Computed values

crystal  space group  theory  remark  enthalpy of formation [eV/atom]
Hf3Si3N8  R-3m  RPA@r²SCAN  -  -1.09
ordered Cs0.75Rb1.25S  Pm  PET-MAD-S 1.6 (machine-learned potential)  -  -1.22
ScZn2  P-3m1  WC  -  -0.30
Ag2InBS4  I-4  r²SCAN  -  -0.47
V3Mo2Rh  P4/mmm  rev-vdW-DF2  -  -0.20
TaWTi2S8  P3m1  r²SCAN+rVV10  doubtful: it includes the strain energy of another functional's geometry  -1.25
ordered ZnS0.8Se0.2  I-4  BLYP  doubtful: it includes the strain energy of another functional's geometry  -0.82
ordered NbAs0.25P0.75  Pmm2  PET-MAD-S 1.6 (machine-learned potential)  -  -1.02
Sr2AuAs  R-3m  vdW-DF3-opt1  -  -0.96
CsKScInCl6  R3  MACE-MPA-0 (machine-learned potential)  -  -1.96
ordered Cd0.5Zn0.5Te  R3m  HSE  -  -0.59
Mg3Cu2Tl  P4/mmm  GGA-PBEsol  -  -0.05
ZrPtIn  P-62m  GGA-PBEsol  -  -0.83
Zr3N2  R-3c  GGA-PBEsol  -  -1.59
CaYSe2  R-3m  HSE  doubtful: it includes the strain energy of another functional's geometry  -2.07
Ca2Pt3Si  R-3m  r²SCAN  -  -1.07
Mg3RhGa2  Immm  HSE  doubtful: it relaxed to a cell whose proportions differ from the given one's by over 8%  -0.41
BaPdGeSi2  I4mm  r²SCAN  -  -0.52
ordered IrIn0.5Ga0.5  P4/mmm  vdW-DF-cx  -  -0.22
LiCu3  Pmm2  AM05  -  0.01
Sn7Se2Te5  C2/m  MACE-MPA-0 (machine-learned potential)  -  -0.34
Zr2Ti4CuAgN2  I4/mmm  HSE  -  -0.80
Pd5Li  Cmmm  GGA-PBEsol  -  -0.15
MgScAuPt  P4mm  DFT-LDA  -  -0.92